First-principles data

Ba$_{2}$NF (space group No. 166), (0001)-oriented surface, a half-occupied layer of F termination above Ba, from the bulk band edges by hybrid DFT (HSE06) -> ionization potential (IP) 3.29 eV
Mg2GeO4 (space group Imma), Al on Mg's site, site 4c at 0.25 0.25 0.25 by hybrid DFT (HSE06) (remark: further charges may be stable) -> ε(1+/0) − E$_{v}$ 4.87 eV, E$_{c}$ − ε(1+/0) 0.06 eV
Rh$_{7}$Bi$_{4}$S$_{4}$ (space group No. 12) by DFT (r2SCAN) -> D(E$_{F}$) with spin-orbit interaction 0.57 per eV per atom
BaHI$_{3}$O$_{9}$ (space group No. 14), F atom occupying an O lattice site (F$_\text{O}$), reduced coordinates (0.34, 0.7, 0.74), position 4e by hybrid DFT (HSE06) -> ε(1+/1-) − E$_{v}$ 2.71 eV, E$_{c}$ − ε(1+/1-) 2.02 eV
MgBeSi2P4 (space group I-4), (110) surface, ending in P over BeSi, from the bulk band edges by hybrid DFT (HSE06) -> electron affinity (EA) 4.35 eV
Sc$_{2}$S$_{3}$ (space group No. 70), F atom occupying a S lattice site (F$_\text{S}$), 16e (0.37, 0.12, 0.12), under optimal growth conditions for forming this defect by r2SCAN with HSE06 band edges (remark: further charges may be stable) -> formation energy at the VBM for charge state +1 -0.80 eV, formation energy at the VBM for charge state 0 1.17 eV
AgScP$_{2}$Se$_{6}$ (space group No. 163), Ag-site vacancy (V$_\text{Ag}$) by r2SCAN+rVV10 with HSE06 band edges (remark: From another starting structure this defect rearranged the whole cell, so a lower form exists, its energies are upper limits, and its levels may be wrong) -> ε(0/1-) − E$_{v}$ 0.13 eV, E$_{c}$ − ε(0/1-) 2.26 eV
MgHgCd$_{2}$Se$_{4}$ (space group No. 121), La atom occupying a Hg lattice site (La$_\text{Hg}$), in the growth regime where the defect forms most readily by r2SCAN+rVV10 with HSE06 band edges -> formation energy at the VBM for charge state +1 0.27 eV, formation energy at the VBM for charge state 0 1.86 eV